Calculations on Al3Ga2InP5N (Cm) with PBEsol yield a ΔE_mix vs. P1 InGa2Al3P6 and P1 InGa2Al3N6 of 95.55 meV atom⁻¹.
With PET-OMAD-S (machine-learned potential), we obtain for Mo3B2 (P4/mbm) a formation energy of -0.43 eV atom⁻¹.